DFT results

According to optB88-vdW, Ta2VRu5 [#55] (remark: doubtful: it includes the strain energy of another functional's geometry) has a formation enthalpy of -0.35 eV/atom.